Computed values

| Compound | Case | Method | Remark | Result |
|---|---|---|---|---|
| formation of [Zn(CH₂N₅)(H₂O)₅]⁺ from [Zn(H₂O)₆]²⁺ and CH₂N₅⁻ with release of H₂O in aqueous solution | ligand, in any protonation state: 5-aminotetrazolate | ωB97M-V/SMD//B3LYP-D4 with 12 explicit outer waters plus a DLPNO-CCSD(T) correction found without them | the same calculation in ωB97M-V/SMD missed its lab check; the method's mean absolute error on like measurements is 2.3 log units | base-10 logarithm of the binding constant K at 25 °C 1.8 |
| the aqueous equilibrium [MoF5(H2O)]⁻ + F⁻ ⇌ [MoF6]²⁻ + H2O | - | r2SCAN-D4/SMD//B3LYP-D4 with 12 explicit outer waters | the same calculation in ωB97M-V/SMD missed its lab check; the method's mean absolute error on like measurements is 1.9 log units | base-10 logarithm of the binding constant K at 25 °C -1.9 |
| aqueous complex formation ([Fe(H₂O)₆]^2+ + C₄H₄O₆^2- = [Fe(C₄H₄O₆)(H₂O)₃] + 3 H₂O) | ligand, in any protonation state: L-tartrate | r2SCAN-D4/SMD//B3LYP-D4 with 12 explicit outer waters | the same calculation in ωB97M-V/SMD missed its lab check; the method's mean absolute error on like measurements is 1.9 log units | base-10 logarithm of the binding constant K at 25 °C 7.7 |
| formation of [Pd(NO₃)(H₂O)₃]⁺ from [Pd(H₂O)₄]²⁺ and NO₃⁻ with release of H₂O in aqueous solution | ligand, in any protonation state: nitrate | LC-ωPBE-D3(BJ)/SMD//B3LYP-D4 with no outer waters | the same calculation in ωB97M-V/SMD missed its lab check; the method's mean absolute error on like measurements is 8.8 log units | base-10 logarithm of the binding constant K at 25 °C 4.5 |
| reaction of [Fe(H₂O)₆]³⁺ with C₃H₃N₂⁻ in water to give [Fe(C₃H₄N₂)(OH)(H₂O)₄]²⁺ and H₂O | ligand, in any protonation state: imidazole | ωB97M-V/SMD//B3LYP-D4 with no outer waters | this method missed its lab check; the method's mean absolute error on like measurements is 8.1 log units | base-10 logarithm of the binding constant K at 25 °C 30.0; Δ_rG° at 25 °C -171.5 kJ mol⁻¹ |
| aqueous-phase ligand substitution step [Ni(H₂O)₆]²⁺ + NH₂OH ⇄ [Ni(NH₂OH)(H₂O)₅]²⁺ + H₂O | ligand, in any protonation state: hydroxylamine | ωB97M-V/C-PCM//B3LYP-D4 with no outer waters | the same calculation in ωB97M-V/SMD missed its lab check | base-10 logarithm of the binding constant K at 25 °C 3.5 |
| aqueous-phase ligand substitution step [Ni(H₂O)₆]²⁺ + CH₅N ⇄ [Ni(CH₅N)(H₂O)₅]²⁺ + H₂O | ligand, in any protonation state: methylamine | PBE0-D3(BJ)/SMD//B3LYP-D4 with no outer waters | the same calculation in ωB97M-V/SMD missed its lab check; the method's mean absolute error on like measurements is 8.8 log units | base-10 logarithm of the binding constant K at 25 °C 5.6 |
| formation of [Ni(C₆H₅O)(H₂O)₅]⁺ from [Ni(H₂O)₆]²⁺ and C₆H₅O⁻ with release of H₂O in aqueous solution | ligand, in any protonation state: phenolate | ωB97M-V/C-PCM//B3LYP-D4 with no outer waters | the same calculation in ωB97M-V/SMD missed its lab check | base-10 logarithm of the binding constant K at 25 °C 12.1 |
| the aqueous equilibrium [Bi(H2O)8]³⁺ + NO3⁻ ⇌ [Bi(NO3)(H2O)7]²⁺ + H2O | ligand, in any protonation state: nitrate | LC-ωPBE-D3(BJ)/SMD//B3LYP-D4 with no outer waters | the same calculation in ωB97M-V/SMD missed its lab check; the method's mean absolute error on like measurements is 8.8 log units | base-10 logarithm of the binding constant K at 25 °C 1.6 |
| the aqueous equilibrium [Al(H2O)6]³⁺ + C2H3O3⁻ ⇌ [Al(C2H3O3)(H2O)4]²⁺ + 2 H2O | ligand, in any protonation state: glycolate | r2SCAN-D4/SMD//B3LYP-D4 with 12 explicit outer waters | the same calculation in ωB97M-V/SMD missed its lab check; the method's mean absolute error on like measurements is 1.9 log units | base-10 logarithm of the binding constant K at 25 °C 5.9 |
| the aqueous equilibrium [Ga(H2O)6]³⁺ + C2H6O2 ⇌ [Ga(C2H6O2)(H2O)4]³⁺ + 2 H2O | ligand, in any protonation state: ethylene glycol | ωB97M-V/SMD//B3LYP-D4 with 12 explicit outer waters plus a DLPNO-CCSD(T) correction found without them | the same calculation in ωB97M-V/SMD missed its lab check; the method's mean absolute error on like measurements is 2.3 log units | base-10 logarithm of the binding constant K at 25 °C -0.2 |
| the aqueous equilibrium [Co(H2O)6]²⁺ + C2H4NO2⁻ ⇌ [Co(C2H4NO2)(H2O)4]⁺ + 2 H2O | ligand, in any protonation state: acetohydroxamate | r2SCAN-D4/SMD//B3LYP-D4 with no outer waters | the same calculation in ωB97M-V/SMD missed its lab check; the method's mean absolute error on like measurements is 8.8 log units | base-10 logarithm of the binding constant K at 25 °C 17.3 |
| the aqueous equilibrium [Ba(H2O)9]²⁺ + F⁻ ⇌ [BaF(H2O)7]⁺ + 2 H2O | - | ωB97M-V/C-PCM//B3LYP-D4 with no outer waters | the same calculation in ωB97M-V/SMD missed its lab check | base-10 logarithm of the binding constant K at 25 °C 10.9 |
| aqueous-phase conversion of [Sc(H₂O)₇]³⁺ to [Sc(C₂H₅NO₂)(OH)(H₂O)₄]²⁺ by uptake of C₂H₄NO₂⁻ and loss of 2 H₂O | ligand, in any protonation state: glycinate | PBE0-D3(BJ)/SMD//B3LYP-D4 with 12 explicit outer waters | the same calculation in ωB97M-V/SMD missed its lab check; the method's mean absolute error on like measurements is 2.2 log units | base-10 logarithm of the binding constant K at 25 °C 8.6 |
| the aqueous equilibrium [Co(H3SiO4)(H2O)5]⁺ + H3SiO4⁻ ⇌ [Co(H3SiO4)2(H2O)4] + H2O | ligand, in any protonation state: silicate | r2SCAN-D4/SMD//B3LYP-D4 with 12 explicit outer waters | the same calculation in ωB97M-V/SMD missed its lab check; the method's mean absolute error on like measurements is 1.9 log units | base-10 logarithm of the binding constant K at 25 °C 4.6 |
| aqueous complex formation ([Co(H₂O)₆]^2+ + C₄H₄O₆^2- = [Co(C₄H₄O₆)(H₂O)₃] + 3 H₂O) | ligand, in any protonation state: L-tartrate | PBE0-D3(BJ)/SMD//B3LYP-D4 with no outer waters | the same calculation in ωB97M-V/SMD missed its lab check; the method's mean absolute error on like measurements is 8.8 log units | base-10 logarithm of the binding constant K at 25 °C 10.3 |
| conversion of [Ni(H₂O)₆]²⁺ to [Ni(C₆H₁₅NO₃)(H₂O)₂]²⁺ in water with uptake of one C₆H₁₅NO₃ and loss of 4 H₂O | ligand, in any protonation state: triethanolamine | ωB97M-V/C-PCM//B3LYP-D4 with no outer waters | the same calculation in ωB97M-V/SMD missed its lab check | base-10 logarithm of the binding constant K at 25 °C 12.0 |
| formation of [Pt(CH₃N₅)(OH)(H₂O)₂]⁺ from [Pt(H₂O)₄]²⁺ and CH₂N₅⁻ with release of H₂O in aqueous solution | ligand, in any protonation state: 5-aminotetrazolate | ωB97M-V/C-PCM//B3LYP-D4 with no outer waters | the same calculation in ωB97M-V/SMD missed its lab check | base-10 logarithm of the binding constant K at 25 °C 29.2 |
| the aqueous equilibrium [In(H2O)6]³⁺ + C3H5NO2S²⁻ ⇌ [In(C3H5NO2S)(H2O)4]⁺ + 2 H2O | ligand, in any protonation state: L-cysteinate | ωB97M-V/C-PCM//B3LYP-D4 with no outer waters | the same calculation in ωB97M-V/SMD missed its lab check | base-10 logarithm of the binding constant K at 25 °C 47.9 |
| the aqueous equilibrium [AlF4(H2O)2]⁻ + F⁻ ⇌ [AlF5(H2O)]²⁻ + H2O | - | PBE0-D3(BJ)/SMD//B3LYP-D4 with no outer waters | the same calculation in ωB97M-V/SMD missed its lab check; the method's mean absolute error on like measurements is 8.8 log units | base-10 logarithm of the binding constant K at 25 °C 10.2 |
| the aqueous equilibrium [Ga(H2O)6]³⁺ + C2H3N4⁻ ⇌ [Ga(C2H4N4)(OH)(H2O)4]²⁺ + H2O | ligand, in any protonation state: 3-amino-1,2,4-triazole | LC-ωPBE-D3(BJ)/SMD//B3LYP-D4 with no outer waters | the same calculation in ωB97M-V/SMD missed its lab check; the method's mean absolute error on like measurements is 8.8 log units | base-10 logarithm of the binding constant K at 25 °C 26.4 |
| F⁻ binding to [ZrF(H₂O)₇]³⁺ in water to give [ZrF₂(H₂O)₆]²⁺ and H₂O | - | ωB97M-V/SMD//B3LYP-D4 with 12 explicit outer waters plus a DLPNO-CCSD(T) correction found without them | the same calculation in ωB97M-V/SMD missed its lab check; the method's mean absolute error on like measurements is 2.3 log units | base-10 logarithm of the binding constant K at 25 °C 11.0 |
| the aqueous equilibrium [Pd(H2O)4]²⁺ + SO4²⁻ ⇌ [Pd(SO4)(H2O)3] + H2O | ligand, in any protonation state: sulfate | LC-ωPBE-D3(BJ)/SMD//B3LYP-D4 with no outer waters | the same calculation in ωB97M-V/SMD missed its lab check; the method's mean absolute error on like measurements is 8.8 log units | base-10 logarithm of the binding constant K at 25 °C 15.6 |
| aqueous-phase conversion of [In(H₂O)₆]³⁺ to [In(C₆H₈N₃O₂)(H₂O)₃]²⁺ by uptake of C₆H₈N₃O₂⁻ and loss of 3 H₂O | ligand, in any protonation state: L-histidinate | PBE0-D3(BJ)/SMD//B3LYP-D4 with 12 explicit outer waters | the same calculation in ωB97M-V/SMD missed its lab check; the method's mean absolute error on like measurements is 2.2 log units; a structure keeps a stray imaginary mode | base-10 logarithm of the binding constant K at 25 °C 15.0 |
| the aqueous equilibrium [Ni(NH3)3(H2O)3]²⁺ + NH3 ⇌ [Ni(NH3)4(H2O)2]²⁺ + H2O | - | PBE0-D3(BJ)/SMD//B3LYP-D4 with 12 explicit outer waters | the same calculation in ωB97M-V/SMD missed its lab check; the method's mean absolute error on like measurements is 2.2 log units | base-10 logarithm of the binding constant K at 25 °C 2.1 |
| aqueous equilibrium [Ag(S2O3)(H2O)]⁻ + S2O3²⁻ ⇌ [Ag(S2O3)2]³⁻ + H2O | ligand, in any protonation state: thiosulfate | ωB97M-V/C-PCM//B3LYP-D4 with no outer waters | the same calculation in ωB97M-V/SMD missed its lab check | base-10 logarithm of the binding constant K at 25 °C 10.9 |
| the aqueous equilibrium [Cu(H2O)6]²⁺ + CH2N5⁻ ⇌ [Cu(CH2N5)(H2O)5]⁺ + H2O | ligand, in any protonation state: 5-aminotetrazolate | ωB97M-V/SMD//B3LYP-D4 with no outer waters | this method missed its lab check; the method's mean absolute error on like measurements is 8.1 log units | base-10 logarithm of the binding constant K at 25 °C 8.6; Δ_rG° at 25 °C -49.1 kJ mol⁻¹ |
| formation of [Ni(CHO₂)(H₂O)₅]⁺ from [Ni(H₂O)₆]²⁺ and CHO₂⁻ with release of H₂O in aqueous solution | ligand, in any protonation state: formate | PBE0-D3(BJ)/SMD//B3LYP-D4 with 12 explicit outer waters | the same calculation in ωB97M-V/SMD missed its lab check; the method's mean absolute error on like measurements is 2.2 log units | base-10 logarithm of the binding constant K at 25 °C 5.6 |
| association of [Sn(NH₃)₂(H₂O)₂]²⁺ and NH₃ yielding [Sn(NH₃)₃(H₂O)₂]²⁺ in aqueous medium | - | r2SCAN-D4/SMD//B3LYP-D4 with no outer waters | the same calculation in ωB97M-V/SMD missed its lab check; the method's mean absolute error on like measurements is 8.8 log units | base-10 logarithm of the binding constant K at 25 °C 3.7 |
| formation of [Ni(C₆H₅O₇)(H₂O)₃]⁻ from [Ni(H₂O)₆]²⁺ and C₆H₅O₇³⁻ with release of 3 H₂O in aqueous solution | ligand, in any protonation state: citrate | r2SCAN-D4/SMD//B3LYP-D4 with 12 explicit outer waters | the same calculation in ωB97M-V/SMD missed its lab check; the method's mean absolute error on like measurements is 1.9 log units | base-10 logarithm of the binding constant K at 25 °C 15.5 |
| the aqueous equilibrium [TiCl2(H2O)4]²⁺ + Cl⁻ ⇌ [TiCl3(H2O)3]⁺ + H2O | - | PBE0-D3(BJ)/SMD//B3LYP-D4 with 12 explicit outer waters | the same calculation in ωB97M-V/SMD missed its lab check; the method's mean absolute error on like measurements is 2.2 log units | base-10 logarithm of the binding constant K at 25 °C 1.5 |
| aqueous complex formation ([Sr(H₂O)₉]^2+ + HPO₄^2- = [Sr(HPO₄)(H₂O)₇] + 2 H₂O) | ligand, in any protonation state: phosphate | LC-ωPBE-D3(BJ)/SMD//B3LYP-D4 with no outer waters | the same calculation in ωB97M-V/SMD missed its lab check; the method's mean absolute error on like measurements is 8.8 log units | base-10 logarithm of the binding constant K at 25 °C 8.7 |